Computed values

Ca3Au2 (space group P-3m1); DFT (LDA); DOS near E_F (about ±0.2 eV) 0.771 states/eV per atom
IrPt5Ni3 (space group P31m, trigonal); DFT-r2SCAN; DOS near E_F (about ±0.2 eV) 0.697 states/eV per atom; spin polarization near the Fermi level -28.56 %; max. atomic spin moment m_s 1.139 μB
Ca3La2 (space group R-3m, rhombohedral), at 8 GPa; HISS; DOS near E_F (about ±0.2 eV) 0.786 states/eV per atom
ZrIrCoAl (space group F-43m, cubic), -1.2% biaxial strain in the (001) plane; DFT-HSE06; DOS near E_F (about ±0.2 eV) 0.203 states/eV per atom; spin polarization near the Fermi level 100 %; max. atomic spin moment m_s 1.601 μB; ΔE vs. the undeformed cell 3.299 meV atom⁻¹; average in-plane stress (tensile positive) -2.933 GPa
Rh2In3 (space group P-3m1); HISS; DOS near E_F (about ±0.2 eV) 0.495 states/eV per atom
RuPt2 (space group I4/mmm); DFT (LDA); DOS near E_F (about ±0.2 eV) 1.155 states/eV per atom; average v_F 3.345 10⁵ m/s
TiTaNb2C2 (space group P3m1, trigonal); DFT-PBEsol; DOS near E_F (about ±0.2 eV) 0.720 states/eV per atom; polarization-averaged intraband plasma energy 3.124 eV; free-carrier plasma energy in the c direction 2.951 eV; orientation-averaged ρλ product 14.01 10⁻¹⁶ Ω m²; resistivity–mean free path product in the basal plane 13.69 10⁻¹⁶ Ω m²; ρλ along the c-axis 14.70 10⁻¹⁶ Ω m²
Ti3Pt2Au (space group P4/mmm, tetragonal), on the lattice of Sc3Pt2Au; OFR2; DOS near E_F (about ±0.2 eV) 1.226 states/eV per atom; spin polarization near the Fermi level 38.90 %; max. atomic spin moment m_s 0.828 μB
Zr2CoIr3In2 (space group C222, orthorhombic), +3% biaxial strain in the (010) plane, other dimensions held; DFT-PBEsol; DOS near E_F (about ±0.2 eV) 0.389 states/eV per atom; ΔE vs. the undeformed cell 36.73 meV atom⁻¹; average in-plane stress (tensile positive) 11.03 GPa
Sr2Zn3Ge (space group R-3m, rhombohedral); HISS; DOS near E_F (about ±0.2 eV) 0.454 states/eV per atom
hexagonal iron germanide, -3% biaxial strain in the (10-10) plane; r2SCAN-L; DOS near E_F (about ±0.2 eV) 0.782 states/eV per atom; spin polarization near the Fermi level -35.82 %; max. atomic spin moment m_s 1.598 μB [expt.: unstrained FeGe (hexagonal, P6/mmm): ordered moment 1.67 μB (for Fe, 4.2 K)]
LaScNi4In2 (space group P-6m2, hexagonal); r2SCAN+rVV10+SOC; DOS near E_F (about ±0.2 eV) 0.647 states/eV per atom
MgPdAgIn (space group F-43m, cubic); AM05; DOS near E_F (about ±0.2 eV) 0.293 states/eV per atom; average v_F 11.96 10⁵ m/s
Nb3W5 (space group Im-3m), on the lattice of V3W5; r2SCAN+rVV10; DOS near E_F (about ±0.2 eV) 0.401 states/eV per atom
YCuIn5 (space group P4/mmm, tetragonal); PBEsol+SOC; DOS near E_F (about ±0.2 eV) 0.424 states/eV per atom
CaCoMnGe2 (space group I-4m2, tetragonal); DFT-PBEsol; DOS near E_F (about ±0.2 eV) 0.506 states/eV per atom; spin polarization near the Fermi level -21.10 %; arithmetic mean of the Voigt and Reuss shear moduli 55.90 GPa; VRH-averaged elastic modulus E 141.3 GPa; second-order elastic constant C11 163.8 GPa; second-order elastic constant C12 53.29 GPa
Hf3TiP4 (space group P3m1, trigonal); DFT-r2SCAN; DOS near E_F (about ±0.2 eV) 0.289 states/eV per atom
BaFeRhP2 (space group I-4m2, tetragonal), +0.5% uniaxial strain along [001]; r2SCAN+rVV10; DOS near E_F (about ±0.2 eV) 0.371 states/eV per atom; ΔE vs. the undeformed cell 0.170 meV atom⁻¹; uniaxial tensile stress (negative in compression) 0.550 GPa
Hf2Sn (space group I4/mcm, tetragonal), on the lattice of Hf2Ge; r2SCAN+rVV10+SOC; DOS near E_F (about ±0.2 eV) 0.291 states/eV per atom
HfTiCN (space group P-6m2, hexagonal); DFT (LDA); DOS near E_F (about ±0.2 eV) 0.328 states/eV per atom
CsCl-type ruthenium monosilicide (space group Pm-3m, cubic), -1.2% uniaxial strain along [111]; DFT (LDA); DOS near E_F (about ±0.2 eV) 0.112 states/eV per atom
ZrWGe2Si2 (space group C2/m, monoclinic); DFT-r2SCAN; DOS near E_F (about ±0.2 eV) 0.289 states/eV per atom; polarization-averaged intraband plasma energy 5.021 eV; orientation-averaged ρλ product 15.61 10⁻¹⁶ Ω m²
WRh (space group P4/mmm, tetragonal); sX-LDA; DOS near E_F (about ±0.2 eV) 0.400 states/eV per atom; average v_F 9.174 10⁵ m/s
Ti2SiSn (space group I-4m2, tetragonal), on the lattice of Ti2AlSn; DFT-PBEsol; DOS near E_F (about ±0.2 eV) 0.837 states/eV per atom; average v_F 3.005 10⁵ m/s; polarization-averaged intraband plasma energy 3.871 eV; in-plane Drude plasma frequency 3.728 eV; free-carrier plasma energy in the c direction 4.142 eV; orientation-averaged ρλ product 12.96 10⁻¹⁶ Ω m²